First-principles data

Compound, Space group, System, Theory, Remark, Principal ²⁷Al hyperfine value (smallest in size) [MHz], Principal ²⁷Al hyperfine value (middle in size) [MHz], Principal ²⁷Al hyperfine value (largest in size) [MHz]
wurtzite AlN, "P6_3mc, #186", "vanadium atom occupying an aluminum lattice site, charge -1, spin 3/2, about C1 symmetry, nucleus: Al with 4 N at 1.83 to 1.91 Å, 3.11 Å from the atom with the most spin", DFT-HSE06, the isotropic part lacks core polarization, 5.06, 6.38, 6.83